DFT results

Compound; Case; Method; Remark; Result
Cl-terminated Si0.5Ge0.5(100)-(2×1) (one Cl per dimer atom); one impact of a neutral 25 eV Kr atom, normal incidence, aim point 0.1 Å from the highest-lying Si, line–atom distances 0.64 Å (Cl, 1.9 Å above top) and 0.10 Å (Si, at top), 0 K slab; r2SCAN molecular dynamics; "not checked against measurements; one trajectory, not a mean"; "number of the slab's original bonds that stay broken between surviving atoms after relaxing 2; newly formed bond count in the slab among the atoms that remain, after relaxation 2"
Cl-exchanged α-quartz SiO2(0001) (9.7 geminal silanols per nm², 6.3 OH→Cl exchanges per nm²); one impact of a neutral 25 eV Ar atom, normal-incidence trajectory, lateral offset 1.52 Å from Cl (0.7 Å above top) and 1.33 Å from O (2.2 Å below top), T = 0 K; r2SCAN molecular dynamics; "not checked against measurements; a longer run might end differently; one trajectory, not a mean"; number of substrate bonds left broken 0.00
clean (111)-oriented platinum surface; one impact of a neutral 4 eV Xe atom, 45° off-normal incidence, aimed along a line 0.89 Å from one top-layer Pt atom and 1.11 Å from another, substrate temperature 0 K; PBEsol molecular dynamics; "not checked against measurements; one trajectory, not a mean"; number of substrate bonds left broken 0.00
bare Cu(111); one impact of a neutral 25 eV Cl atom, incident along the normal, aimed at a point 0.1 Å from the highest Cu atom, on a line that passes 0.10 Å from Cu at the top and 1.36 Å from Cu 2.1 Å below the top, slab at 0 K; r2SCAN molecular dynamics; "not checked against measurements; an atom too slow to escape was removed all the same; a longer run might end differently; one trajectory, not a mean"; number of substrate bonds left broken 0.00